[DD-PBE0 on HSE06 geometries] o-hafnium dioxide (Pca21, orthorhombic), pair made of a titanium dopant on a hafnium site and interstitial hydrogen (Ti(Hf)–H(i)), charge 0, spin 1/2, about C1 symmetry, nucleus: Ti with 7 O at 2.08 to 2.34 Å and 1 H at 2.30 Å, part of the defect and with the most spin (remark: the electron may be partly the host's own): net spin on the atom (in its Voronoi cell) = 0.901 electrons